DFT results

Within harmonic transition-state theory on optB88-vdW//rev-vdW-DF2, the reaction Ir(C2H4)2(Cp)* → Ir(cyclo[CCHCHCHCH])(C2H4)2* + H* on Ir(111) precovered with 5.0 O per nm² (1.61 nm² surface supercell) (remark: the same calculation in rev-vdW-DF2 missed its lab check on clean surfaces' barriers; the barrier may be too low, as DFT didn't follow the whole path; no saddle, as the path falls straight to the products; may be too fast, as any rise to the separated fragments isn't counted) is found to have a log₁₀ of the forward rate constant kf (s⁻¹) at 200 °C of 11.2, a log₁₀ of the forward rate constant kf (s⁻¹) at 300 °C of 11.4 and a log₁₀ of the forward rate constant kf (s⁻¹) at 400 °C of 11.5.
An ordered monolayer of the thiol C12H26S (R-SH → RS* + ½ H2, R = dodecyl) on bare CoSi2(111), ending in a Si-Co-Si trilayer (Γ = 5.47 molecules nm⁻², 2/cell) was studied in rev-vdW-DF2 (remark: this kind of calculation missed its lab check), where its monolayer thickness (top atom of the uncoated surface to top atom of the molecules, excluding H) equals 16.8 angstrom.
Within r2SCAN+rVV10, the reaction O-H* + In(acac)3 → O-In(acac)2* + Hacac (first ligand exchange) on hydroxyl-terminated β-Ga2O3(010), 5.8 terminal OH and 5.8 bridging OH per nm² (surface cell area 1.37 nm²) (remark: crowded by its periodic images; the saddle may be that of another motion) is found to have a ZPE correction to the activation barrier, relative to the adsorbed state of -0.07 eV and a change in the transition-state energy on including ZPE, versus separated reactants of 0.00 eV.
regular lanthanum-oxygen bond near the interface of amorphous La2O3 on amorphous HfO2 (0.9 Å into the amorphous HfO2 from interface 1, total charge 0, reaction: La-O + H2 → La-H + H-O) was studied in HISS (remark: one path at one site in one model; the H2 is bound to the site; not checked against measurements), where its ETS − EIS equals 0.47 eV, its reverse energy barrier equals 0.42 eV and its ΔE = E_final − E_initial equals 0.05 eV.
Within HSE06, 2 F at a regular Si–Si bond near the interface of SiO2 on Si0.5Ge0.5(001) held at the Si lattice constant by strain (located in Si0.5Ge0.5, interface 1 at a distance of 1.6 Å) (remark: one site in one model; its depth differs with its charge; not checked against measurements) is found to have a binding energy (positive if bound) relative to 2 separate atoms of interstitial F 8.4 Å into the Si0.5Ge0.5 (Fermi level at the VBM of Si0.5Ge0.5) of 3.55 eV, a binding energy (positive if bound) relative to 2 separate atoms of interstitial F 8.4 Å into the Si0.5Ge0.5 (Fermi level at mid-gap of Si0.5Ge0.5) of 4.25 eV and a binding energy (positive if bound) relative to 2 separate atoms of interstitial F 8.4 Å into the Si0.5Ge0.5 (Fermi level at the CBM of Si0.5Ge0.5) of 3.51 eV.
the reaction HN(CH3)2* → N(CH3)2* + H* on Mo/Si-terminated tetragonal MoSi2(110) was studied in RPBE//rev-vdW-DF2, where its activation barrier relative to the adsorbed reactant equals 1.44 eV and its apparent activation energy relative to the gas-phase reactant equals 0.94 eV.
Within r2SCAN+rVV10, a free-standing (001) film of 10 cation layers cut from α-PbO2-type (Pbcn) GeO2 (indexed on a 4.3 × 5.3 × 4.8 Å cell, bare) (remark: not checked against measurements; the k-mesh can miss a band edge) is found to have an ionisation potential averaged over the two faces of 9.10 eV and an Eea averaged over the two sides of 6.12 eV.
A surface Ti atom (bonded to H and 8 Si, and to C and Zn of the adsorbate; 0.1 Å above the adsorbate-free surface's top heavy atom; one of 2 alike) beside intact adsorbed ZnMe2 on bare C54-TiSi2(001) (coverage 0.64 per nm²) was studied in r2SCAN ΔSCF on r2SCAN+rVV10 geometries (remark: its lab check passed, but had no case like this; the thin slab distorts; the surface is metastable, as it has a lower form), where its ΔEB(Ti 2p3/2) relative to the substrate line equals 0.74 eV, its Ti 2p3/2 CLS in the initial-state approximation, relative to the substrate peak equals 1.13 eV and its core-hole screening contribution to the Ti 2p3/2 BE shift relative to the substrate signal equals -0.39 eV.
Within DD-RSH-CAM, indium at the germanium position (InGe) in Ge4Se3S (space group P-1, triclinic) (ordered alloy, host site 2i (neighbors: 1 × S, 2 × Se, ⟨d⟩ = 2.53 Å)) (remark: a charge may not be stable; this method missed its lab check on levels) is found to have a zero-phonon energy for electron capture at a centre of charge 0 of 0.91 eV, a relaxation energy E_rel (electron capture, initial charge 0) of 0.23 eV, an average phonon energy for electron capture in charge state 0 of 22 meV, a lower bound on the Huang–Rhys factor S for electron capture in charge state 0 of 10.4, a classical electron capture barrier ΔEb (initial charge 0) of 0.51 eV and a PL band maximum ħω_max for radiative capture of a CBM electron in charge state 0 of 0.68 eV.
Within HSE06 on r2SCAN geometries, an O atom (bonded to 1 Ga and 3 Zn at 1.90 to 2.03 Å) in amorphous gallium zinc oxide with an atomic Ga:Zn ratio of 1:1 (defect-free, melt-quenched sample 7) (remark: such values missed their lab check; a learned potential made the glass) is found to have a C_Q(¹⁷O) of -2.62 MHz.
A substitutional magnesium impurity next to a substitutional silicon impurity (MgC–SiC) in C (space group Fd-3m, cubic) (charge +1, spin 1/2, about Cs symmetry, nucleus: C with 3 C at 1.47 to 1.66 Å and 1 Mg at 1.82 Å, 2.97 Å from the atom with the most spin, mean of 2 alike) was studied in HSE06 (remark: probably depends on the cell's size), where its principal ¹³C hyperfine coupling constant of smallest magnitude equals 1.96 MHz, its intermediate-magnitude principal value of the ¹³C hyperfine tensor equals 2.13 MHz, its principal ¹³C hyperfine coupling constant of largest magnitude equals 19.6 MHz and its core spin-polarisation contribution to the ¹³C Fermi contact term equals -6.49 MHz.
AsH3 adsorbate on a substrate-free WSe2 monolayer (molecularly adsorbed at 0.66 per nm²) was studied in RPBE-D3//r2SCAN+rVV10 (remark: not checked against measurements), where its ΔE_ads (negative means binding) equals -0.25 eV.
Within RPBE on r2SCAN geometries, the recoil ejection of Si from the surface of bare β-Si3N4(10-10) after 2 N → 3 O substitution at 3.0 nm⁻² (outward kick perpendicular to the surface on the Si atom (2 Si-N plus 2 Si-O surface bonds, 0.88 Å below the top atom), 1.32 nm² supercell at 0 K) (remark: not checked against measurements) is found to have a vertical dissociation energy for removing a neutral silicon atom at fixed geometry of 15.84 eV.
Within HSE06, lithium at the gallium position next to manganese at the gallium position (LiGa–MnGa) in gallium nitride GaN (charge +1, spin 1/2, about Cs symmetry, nucleus: Ga with 4 N at 1.92 to 2.03 Å, 3.2 Å from the atom with the most spin, mean of 2 alike) (remark: the ground state is unsure; may not be the lowest state of this charge; may be spin-contaminated) is found to have a ⁶⁹Ga quadrupolar coupling constant CQ of 24.6 MHz, an EFG asymmetry parameter η of 0.22, a spin density integrated over the atom's Voronoi cell of 0.008 electrons, an integrated s spin density inside the atomic PAW sphere of 0.003 electrons and a spin-up minus spin-down p occupation in the atom's PAW sphere of 0.006 electrons.
Within LAK on r2SCAN geometries, an O atom (bonded to 3 In; 2.57 Å from the defect) at an O vacancy holding one H (charge -1; as H on metal; the missing O was bonded to 4 In; nearest metals In at 2.0 Å, In at 2.2 Å, In at 2.3 Å, In at 2.4 Å and Zn at 3.3 Å) in amorphous indium zinc oxide with an atomic In:Zn ratio of 5:1 (remark: such values missed their lab check; a learned potential made the glass; it may ionize in a larger cell; metals trap two of the electrons, and in HSE06 such forms are almost never as stable as charge +1) is found to have a C_Q(¹⁷O) of 1.93 MHz.
Within PBE0-D3(BJ) on r2SCAN+rVV10 geometries, the reaction P=O + HCl → P(Cl)-OH of one molecule with one P=O bond in glassy phosphosilicate network of composition Si32P4O74 with 0.125 P atoms per Si (at one 1.45 Å P=O bond of the attacked PO4 unit, selected for low transition-state energy, the doubly bonded O bound to 1 P) (remark: barely checked against measurements; the glass is a bond-switching model; probably about 0.2 eV too low, to judge by coupled cluster on molecules; the highest of 2 saddles) is found to have a ΔE‡ (relative to the separated gas molecule and glass) of 0.83 eV and a reaction barrier measured from the molecule's most stable state beside the bond of 1.15 eV.
A C atom (bonded to O and Co; one of 5 alike) of intact adsorbed dicobalt hexacarbonyl tert-butylacetylene on bare monoclinic HfO2(-111) (coverage 0.76 per nm²) was studied in r2SCAN on r2SCAN+rVV10 geometries (remark: at best metastable, as a reacted form is lower), where its Bader charge on C in the ground state equals 1.01 e and its full span of initial-state C 1s XPS shifts within the set of like atoms (highest − lowest) equals 0.50 eV.
Within PBE0-D3(BJ)//ωB97X-D3(BJ), the homogeneous gas reaction in which MoBr4 and SiCl4 swap ligands to yield MoBr3Cl and SiBrCl3 (remark: not checked against measurements) is found to have a ΔHr(T = 298 K) of 13.7 kJ mol⁻¹.
Within PBE0-D3(BJ) on r2SCAN+rVV10 geometries, the reaction Zn-O + NH3 → Zn-NH2 + H-O of one molecule with one Zn-O bond in InGaZnO4 in non-crystalline form (one representative bond (d = 1.97 Å), attacked Zn with 5 O neighbours, leaving O with 1 Ga, 1 Zn and 1 In neighbours at 99° and 126° to the bond) (remark: barely checked against measurements; a learned potential made the glass; other bonds change too; probably about 0.2 eV too low, to judge by coupled cluster on molecules; the search is unsure in glasses with a metal; the attacked bond doesn't fully break) is found to have a ΔE‡ (relative to the separated gas molecule and glass) of 1.91 eV.
The etch step (*Ge)2(*GeH)Ge• + CH3Cl(g) → (*Ge)2(*GeH)GeCl + CH3(g) (the dangling bond taking Cl from CH3Cl) on (2×1) Ge(100) with one hydrogen atom chemisorbed on each atom of the surface dimers (1.28 nm² supercell) was studied in transition-state theory on RPBE//r2SCAN+rVV10 (remark: r2SCAN+rVV10 missed its lab check on barriers; semilocal DFT tends to lower or remove radicals' barriers), where its log10 of the reaction rate per free site in s⁻¹ from the gas phase at 1 Torr and 25 °C equals -5.4, its log10 of the reaction rate per free site in s⁻¹ from the gas phase at 1 Torr and 250 °C equals -1.5 and its log10 of the reaction rate per free site in s⁻¹ from the gas phase at 1 Torr and 600 °C equals 0.9.
An N atom (bonded to 2 H and N, and to Al of the surface) of intact adsorbed N2H4 on bare Al(111) surface (θ = 0.91 nm⁻²) was studied in r2SCAN ΔSCF on r2SCAN+rVV10 geometries (remark: its lab check passed, but had no case like this), where its N 1s BE (vs. EF, one-point calibration to experiment) equals 401.27 eV.
Bi-doped ZnO (P63mc, 2.78% of Zn sites substituted, 1.2×10²¹ cm⁻³) (periodically repeated neutral dopants, lattice constants fixed at the undoped r2SCAN values, no SOC) was studied in LAK on r2SCAN geometries (remark: the same calculation in HSE06 missed its lab check), where its computed ΔEg on doping (host-like band edges) equals 0.345 eV.
the reaction C2H2* → 2 CH* on Al-terminated θ-CuAl2(001) precovered with 5.5 N per nm² (1.46 nm² surface supercell) was studied in RPBE//rev-vdW-DF2 (remark: the surface itself rearranges; the barrier may be too high, as the path starts above the reactants' lowest state; the layer rearranges into a higher form than its reference, and a lower one may exist), where its ETS − E(separately adsorbed products) equals 1.83 eV.
Within HSE06 on r2SCAN geometries, InSb (F-43m) with Se on 3.12% of the Sb sites (4.5×10²⁰ cm⁻³) (periodic array of neutral dopants, at the undoped r2SCAN+rVV10 lattice, no spin-orbit coupling) (remark: not checked against measurements) is found to have an impurity scattering potential for electrons (rms matrix element times cell volume) at q = 0.83 Å⁻¹ and 0.74 eV from the conduction band edge of 260 eV Å³.